Simulation summary

When K2NiBr6 [Fm-3m, cubic] is calculated with r2SCAN+U+rVV10, the electric field gradient V_zz at K is 0.00 ×10²¹ V/m², the electric field gradient V_zz at Ni is 0.00 ×10²¹ V/m², the electric field gradient V_zz at Br is 40.5 ×10²¹ V/m², the asymmetry parameter of the electric field gradient at Br is 0.00, the absolute value of eQV_zz/h at the bromine nucleus is 302 MHz and the highest ν_NQR(Br) is 151 MHz. When Pt2CuAu [R-3m, rhombohedral] is calculated with HSE06, the computed electronic band gap is 0.00 eV. We ran r²SCAN on Pb3RuO7 [Cmmm, orthorhombic] and found that its ħω_p is 1.35 eV, its RMS Fermi velocity is 2.34 ×10⁵ m/s, its ρ_0λ product is 67.6 ×10⁻¹⁶ Ω m², its smallest principal plasma frequency is 0.81 eV, its largest principal plasma frequency is 1.78 eV and its resistivity scaling figure of merit ρλ for the best axis is 39.7 ×10⁻¹⁶ Ω m². When Cs2Al2GeSi [P4mm] is calculated with r²SCAN, the bare intraband plasma frequency ħω_p is 2.08 eV, the unscreened plasma energy (minimum over polarisation directions) is 0.24 eV, the lowest plasmon frequency is 0.63 eV, the above-plasmon transparency window width is 0.01 eV, the solar energy absorption of an opaque layer is 63 % and the VLT (10 nm film) is 36 %.